Computed values

free-standing HfO₂ slab (parent phase: tetragonal P42/nmc, orientation: (101), cation layers: 6), indexed on a 3.6 × 3.6 × 5.2 Å cell, with 2 H2O taken up on each face, doped with 2 N for O and 1 O vacancy per 45 Å² cell, dopants in the middle layers by r2SCAN+rVV10 (remark: not checked against measurements) => dissolution energy of N from NH₃ with formation of H₂O 2.619 eV per N